{"compound": "Zn3SeS2", "space_group": "Cc, No. 9", "method": "HSE", "calculated E_g^dir [eV]": 2.90, "calculated E_g (with SOC) [eV]": 2.83, "ρ [g cm⁻³]": 4.48, "decomposition energy ΔE_d (compound minus competing phases) [meV per atom]": 6}